[r2SCAN] a-HfO₂ covered by Cr₃Hf (remark: a learned potential made the glass): work function of the metal surface exposed by separating the interface = 3.620 eV, W_sep (unrelaxed) = 3.343 J/m2
[r2SCAN] a-ZrO₂ covered by PbPd (remark: a learned potential made the glass): work function of the metal surface exposed by separating the interface = 3.943 eV, W_sep (unrelaxed) = 0.204 J/m2
[r2SCAN] crystalline ZrAlN2 on amorphous HfO2 with 4.5 O/nm² between them (remark: a learned potential made the glass): work function of the metal surface exposed by separating the interface = 5.036 eV
[r2SCAN] crystalline Hf3TiN4 on amorphous Al2O3 with 4.5 O/nm² between them (remark: a learned potential made the glass): work function of the metal surface exposed by separating the interface = 5.270 eV
[r2SCAN] a-Al₂O₃ covered by largely disordered Ca (remark: a learned potential made the glass): work function of the metal surface exposed by separating the interface = 2.840 eV, W_sep (unrelaxed) = 2.900 J/m2
[r2SCAN] a-Al₂O₃ covered by largely disordered PbY, with 2 interfacial O atoms per nm² (remark: a learned potential made the glass): work function of the metal surface exposed by separating the interface = 3.211 eV, W_sep (unrelaxed) = 2.975 J/m2
[r2SCAN] a-ZrO₂ covered by crystalline MoOs, with 2 interfacial O atoms per nm² (remark: a learned potential made the glass): work function of the metal surface exposed by separating the interface = 4.962 eV, W_sep (unrelaxed) = 2.814 J/m2
[r2SCAN] a-HfO₂ covered by Ir₃Zr (remark: a learned potential made the glass): work function of the metal surface exposed by separating the interface = 3.865 eV, W_sep (unrelaxed) = 3.154 J/m2
[r2SCAN] a-HfO₂ covered by crystalline ScZrN₂, with 2 interfacial O atoms per nm² (remark: a learned potential made the glass): work function of the metal surface exposed by separating the interface = 4.908 eV, W_sep (unrelaxed) = 4.515 J/m2
[r2SCAN] largely disordered Ta3Ba on amorphous HfO2 (remark: a learned potential made the glass): work function of the metal surface exposed by separating the interface = 2.559 eV, W_sep (unrelaxed) = 3.484 J/m2
[r2SCAN] a-Al₂O₃ covered by AlCr (remark: a learned potential made the glass): work function of the metal surface exposed by separating the interface = 4.224 eV, W_sep (unrelaxed) = 1.510 J/m2
[r2SCAN] crystalline Zr3WN4 on amorphous Al2O3 with 2 O/nm² between them (remark: a learned potential made the glass): work function of the metal surface exposed by separating the interface = 4.413 eV, W_sep (unrelaxed) = 3.226 J/m2